Calculated properties

Task: estimate the r2SCAN meta-GGA result for ScFe2GeC (No. 63).
Answer: largest atomic moment 1.79 μB, magnetisation 0.00 T, size of the spin polarisation at Fermi level 0.00 % and lead of parallel spins over the best other order -144.8 meV per magnetic atom

Task: estimate the r2SCAN meta-GGA result for Ti15FeC15N (No. 166).
Answer: largest atomic moment 2.31 μB, magnetisation 0.00 T, size of the spin polarisation at Fermi level 0.00 % and lead of parallel spins over the best other order -15 meV per magnetic atom

Task: estimate the r2SCAN+U result for Co2MnSiO6 (No. 13).
Answer: largest atomic moment 4.10 μB, magnetisation 0.49 T and lead of parallel spins over the best other order -6 meV per magnetic atom

Task: estimate the r2SCAN+U result for Rb3LiMn2ScF11 (No. 129).
Answer: largest atomic moment 4.21 μB and magnetisation 0.00 T

Q: What does r2SCAN meta-GGA give for Co12Ni10GeB6 (Fm-3m)?
A: The largest atomic moment is 1.62 μB, the magnetisation is 0.90 T, the size of the spin polarisation at Fermi level is 56 % and the lead of parallel spins over the best other order is 49.9 meV per magnetic atom.

Q: What does r2SCAN meta-GGA give for Nb5Fe3 (Cmmm)?
A: The largest atomic moment is 2.25 μB, the magnetisation is 0.35 T, the size of the spin polarisation at Fermi level is 27 % and the lead of parallel spins over the best other order is 9 meV per magnetic atom.

Q: What does r2SCAN+rVV10 give for GdBi3O6 (Pa-3) (remark: the magnetic order is undecided)?
A: The largest atomic moment is 6.85 μB, the magnetisation is 0.48 T and the lead of parallel spins over the best other order is 0.0 meV per magnetic atom.

Q: What does r2SCAN+rVV10 give for Ir2WO7 (No. 7) (remark: the magnetic order is undecided)?
A: The largest atomic moment is 0.16 μB, the magnetisation is 0.02 T, the size of the spin polarisation at Fermi level is 3 % and the lead of parallel spins over the best other order is 0.0 meV per magnetic atom.

Q: What does r2SCAN meta-GGA give for TiMo6S8 (No. 148)?
A: The largest atomic moment is 1.17 μB, the magnetisation is 0.00 T, the size of the spin polarisation at Fermi level is 0.00 % and the lead of parallel spins over the best other order is -11 meV per magnetic atom.

Task: estimate the r2SCAN meta-GGA result for Cu3HfO5 (No. 8).
Answer: largest atomic moment 0.64 μB, magnetisation 0.00 T and lead of parallel spins over the best other order -12 meV per magnetic atom

Task: estimate the r2SCAN meta-GGA result for Li2SrCr2Se5 (No. 12) (remark: the magnetic order is undecided).
Answer: largest atomic moment 2.98 μB, magnetisation 0.33 T and lead of parallel spins over the best other order 0.0 meV per magnetic atom

Task: estimate the r2SCAN meta-GGA result for Mg2ZrCr (No. 129).
Answer: largest atomic moment 2.75 μB, magnetisation 0.00 T and size of the spin polarisation at Fermi level 0.00 %